Computed values

At the DFT-r2SCAN level, ZrNiGe4 (P4/mmm) shows a volume of 18 Å³ per atom.